Computed values

| formula | space group | method | remark | result | measured |
|---|---|---|---|---|---|
| CoVO2(OH)2 | P21, No. 4 | r2SCAN+rVV10 | - | largest atomic magnetic moment 2.54 μ_B; magnetic polarization J 0.00 T; energy gain of the FM state over the most stable alternative spin configuration -26.1 meV per magnetic atom | - |
| KCr5Se8 | C2/m, No. 12 | r2SCAN | - | largest atomic magnetic moment 2.94 μ_B | - |
| La2CuCoO6 | R-3, No. 148 | r2SCAN+U | - | largest atomic magnetic moment 2.79 μ_B; magnetic polarization J 0.20 T; energy gain of the FM state over the most stable alternative spin configuration 247 meV per magnetic atom | - |
| scacchite (MnCl2) | R-3m | r2SCAN+U | the magnetic order is undecided | largest atomic magnetic moment 4.52 μ_B; magnetic polarization J 0.80 T; energy gain of the FM state over the most stable alternative spin configuration 0.0 meV per magnetic atom | - |
| Mn4Si3C | P-43m, No. 215 | r2SCAN | - | largest atomic magnetic moment 2.68 μ_B; magnetic polarization J 0.95 T; absolute value of the spin polarization at EF 5 %; energy gain of the FM state over the most stable alternative spin configuration 65.3 meV per magnetic atom | - |
| KNiRuO4 | P-1, No. 2 | PBE+U | - | largest atomic magnetic moment 1.65 μ_B; magnetic polarization J 0.00 T; energy gain of the FM state over the most stable alternative spin configuration -169 meV per magnetic atom | - |
| pyrite-type MnSe2 | Pa-3, No. 205 | r2SCAN | - | largest atomic magnetic moment 4.35 μ_B; magnetic polarization J 0.00 T; energy gain of the FM state over the most stable alternative spin configuration -102.7 meV per magnetic atom | ordered moment = 5 μB (pyrite, for Mn); MnSe2 (P-3m1): saturation moment per atom = 1.3 μB (monolayer, film, approximate, MBE-grown on GaSe-seeded GaAs) |
| BaGd2CuO5 | P4/mbm, No. 127 | PBE | - | largest atomic magnetic moment 6.76 μ_B; magnetic polarization J 0.00 T | - |
| MnO | P-6m2, No. 187 | r2SCAN+U | - | largest atomic magnetic moment 4.25 μ_B; magnetic polarization J 0.00 T; energy gain of the FM state over the most stable alternative spin configuration -98 meV per magnetic atom | MnO (rock-salt, Fm-3m): ordered moment = 4.7 μB (for Mn) |
| Nb4MoFeB2 | I4/mcm, No. 140 | r2SCAN | - | largest atomic magnetic moment 1.89 μ_B; magnetic polarization J 0.00 T; absolute value of the spin polarization at EF 0.0 %; energy gain of the FM state over the most stable alternative spin configuration -26 meV per magnetic atom | - |
| Np2AsPo | R-3m, No. 166 | PBE | - | largest atomic magnetic moment 4.04 μ_B; magnetic polarization J 0.42 T; absolute value of the spin polarization at EF 26 %; energy gain of the FM state over the most stable alternative spin configuration -6 meV per magnetic atom | - |
| CdMn4O5 | I-4, No. 82 | PBE+U | - | largest atomic magnetic moment 4.06 μ_B; magnetic polarization J 0.00 T; energy gain of the FM state over the most stable alternative spin configuration -92 meV per magnetic atom | - |
| CsFeTiO4 | Cc, No. 9 | r2SCAN | - | largest atomic magnetic moment 3.51 μ_B; magnetic polarization J 0.00 T; energy gain of the FM state over the most stable alternative spin configuration -297 meV per magnetic atom | - |
| Pb2VCl6 | Fm-3m, No. 225 | PBE | - | largest atomic magnetic moment 2.06 μ_B; magnetic polarization J 0.00 T; absolute value of the spin polarization at EF 0.0 %; energy gain of the FM state over the most stable alternative spin configuration -10 meV per magnetic atom | - |
| CsTiF4 | P4/mmm, No. 123 | HSE06 | - | largest atomic magnetic moment 0.70 μ_B; magnetic polarization J 0.00 T; energy gain of the FM state over the most stable alternative spin configuration -20 meV per magnetic atom | - |
| K2PtAs2 | Cmmm, No. 65 | r2SCAN+rVV10 | - | largest atomic magnetic moment 0.06 μ_B; magnetic polarization J 0.03 T; absolute value of the spin polarization at EF 2 % | - |